First-principles data

Within r2SCAN, intermetallic NiRu2Ir2 (C2/c, monoclinic) is found to have a product of resistivity and electron mean free path along the least favourable axis of 12.6 ×10⁻¹⁶ Ω m² and a transport spin polarisation of -24 %.

Within r2SCAN, intermetallic Zr4Ir2In5 (P2/m, monoclinic) is found to have a product of resistivity and electron mean free path along the least favourable axis of 53.8 ×10⁻¹⁶ Ω m².

intermetallic Nb3WMo (C2/m, monoclinic) was studied in r2SCAN, where its product of resistivity and electron mean free path along the least favourable axis equals 8.90 ×10⁻¹⁶ Ω m².

the titanium niobium zinc carbide Ti2Nb4Zn3C3 (C2/c, monoclinic) was studied in r2SCAN, where its product of resistivity and electron mean free path along the least favourable axis equals 26.2 ×10⁻¹⁶ Ω m².

LaY3Mg4 (P4/mmm) was studied in r2SCAN, where its product of resistivity and electron mean free path along the least favourable axis equals 23.6 ×10⁻¹⁶ Ω m² and its transport spin polarisation equals 5 %.

the europium technetium oxide EuTc2O8 (P-3m1, trigonal) was studied in r2SCAN+rVV10, where its product of resistivity and electron mean free path along the least favourable axis equals 404 ×10⁻¹⁶ Ω m² and its transport spin polarisation equals 100 %.

the lanthanum yttrium aluminum carbide LaY2AlC (P4/mmm, tetragonal) was studied in r2SCAN, where its product of resistivity and electron mean free path along the least favourable axis equals 108 ×10⁻¹⁶ Ω m².

intermetallic SrMg2Zn2Ga2 (R-3m, rhombohedral) was studied in r2SCAN, where its product of resistivity and electron mean free path along the least favourable axis equals 35.4 ×10⁻¹⁶ Ω m².

Within r2SCAN+rVV10, the tin arsenide Sn4As3 (R-3m, rhombohedral) is found to have a product of resistivity and electron mean free path along the least favourable axis of 29.6 ×10⁻¹⁶ Ω m².

the magnesium manganese gallium germanide MgMn6GaGe5 (Cm, monoclinic) was studied in r2SCAN, where its product of resistivity and electron mean free path along the least favourable axis equals 50.2 ×10⁻¹⁶ Ω m².

Within r2SCAN, intermetallic LaNiGa3 (I-4m2, tetragonal) is found to have a product of resistivity and electron mean free path along the least favourable axis of 14.6 ×10⁻¹⁶ Ω m².

Ti2Ta3Ru (P63/mmc) was studied in r2SCAN, where its product of resistivity and electron mean free path along the least favourable axis equals 46.8 ×10⁻¹⁶ Ω m².

Within r2SCAN, intermetallic Sc4PdAl3 (P4/mmm, tetragonal) is found to have a product of resistivity and electron mean free path along the least favourable axis of 37.4 ×10⁻¹⁶ Ω m².

Within r2SCAN+rVV10, the barium bismuth antimonide Ba2Bi3Sb2 (C2/m, monoclinic) is found to have a product of resistivity and electron mean free path along the least favourable axis of 66.8 ×10⁻¹⁶ Ω m².

Within r2SCAN, the hafnium gallium germanide Hf4GaGe7 (I-4m2, tetragonal) is found to have a product of resistivity and electron mean free path along the least favourable axis of 68.7 ×10⁻¹⁶ Ω m².

Within r2SCAN, intermetallic Y2Ni7Al12 (P-6, hexagonal) is found to have a product of resistivity and electron mean free path along the least favourable axis of 52.8 ×10⁻¹⁶ Ω m².

Within r2SCAN, BaZn6Ga12 (R-3m) is found to have a product of resistivity and electron mean free path along the least favourable axis of 16.1 ×10⁻¹⁶ Ω m².

intermetallic MgFe6Sn6 (P6/mmm, hexagonal) was studied in r2SCAN, where its product of resistivity and electron mean free path along the least favourable axis equals 83.1 ×10⁻¹⁶ Ω m².

intermetallic Mg2Au3Ga2 (C2/m, monoclinic) was studied in r2SCAN, where its product of resistivity and electron mean free path along the least favourable axis equals 34.7 ×10⁻¹⁶ Ω m².

the calcium ruthenium germanide CaRu2Ge2 (Fddd, orthorhombic) was studied in r2SCAN, where its product of resistivity and electron mean free path along the least favourable axis equals 122 ×10⁻¹⁶ Ω m².

Within r2SCAN, Hf3IrAl3Ge2 (P-62m) is found to have a product of resistivity and electron mean free path along the least favourable axis of 29.1 ×10⁻¹⁶ Ω m² and a transport spin polarisation of -11 %.

Within r2SCAN, Sr3O2F (Cmcm, orthorhombic) is found to have a product of resistivity and electron mean free path along the least favourable axis of 188 ×10⁻¹⁶ Ω m².

Within r2SCAN+rVV10, Sb16S3 (R-3m, rhombohedral) is found to have a product of resistivity and electron mean free path along the least favourable axis of 198 ×10⁻¹⁶ Ω m².

the tantalum niobium germanide TaNb2Ge (I-4, tetragonal) was studied in r2SCAN, where its product of resistivity and electron mean free path along the least favourable axis equals 58.4 ×10⁻¹⁶ Ω m².